Calculated properties

HfRuIr2 (space group P4/mmm) by r2SCAN -> real part of the dielectric function at 633 nm -6.6, imaginary permittivity ε″ at 633 nm 23
MgSnSb (space group Cm) by r2SCAN+rVV10 -> real part of the dielectric function at 633 nm 15, imaginary permittivity ε″ at 633 nm 10
SrY5Se6 (space group C2/m) by r2SCAN+rVV10 -> real part of the dielectric function at 633 nm -3.7, imaginary permittivity ε″ at 633 nm 1.7
CaAu8Zn4 (space group I4/mmm) by r2SCAN -> real part of the dielectric function at 633 nm -21, imaginary permittivity ε″ at 633 nm 15
NbNi2Ru (space group P4/mmm) by r2SCAN -> real part of the dielectric function at 633 nm -5.4, imaginary permittivity ε″ at 633 nm 50
Sc3AlC4 (space group Immm) by r2SCAN -> real part of the dielectric function at 633 nm 1.6, imaginary permittivity ε″ at 633 nm 11
CeAm2N3 (space group Immm) by r2SCAN -> real part of the dielectric function at 633 nm 5.0, imaginary permittivity ε″ at 633 nm 4.8
V4AlSiC2 (space group P-6m2) by r2SCAN -> real part of the dielectric function at 633 nm 4.1, imaginary permittivity ε″ at 633 nm 18
TiTaFeRu (space group F-43m) by r2SCAN -> real part of the dielectric function at 633 nm 12, imaginary permittivity ε″ at 633 nm 31
LaAgIn6 (space group Cmmm) by r2SCAN -> real part of the dielectric function at 633 nm -24, imaginary permittivity ε″ at 633 nm 22
CaLaSn (space group P4/nmm) by r2SCAN -> real part of the dielectric function at 633 nm 7.1, imaginary permittivity ε″ at 633 nm 16
Fe2Co3Si (space group Cmmm) by r2SCAN -> real part of the dielectric function at 633 nm 3.0, imaginary permittivity ε″ at 633 nm 21
SrSn2 (space group R-3m) by r2SCAN -> real part of the dielectric function at 633 nm 21, imaginary permittivity ε″ at 633 nm 20
La3AuC (space group P2_1/m) by r2SCAN -> real part of the dielectric function at 633 nm 1.1, imaginary permittivity ε″ at 633 nm 14
Sc2ZrAl (space group I4/mmm) by r2SCAN -> real part of the dielectric function at 633 nm -0.08, imaginary permittivity ε″ at 633 nm 21
WRh3 (space group P6_3/mmc) by r2SCAN -> real part of the dielectric function at 633 nm 20, imaginary permittivity ε″ at 633 nm 47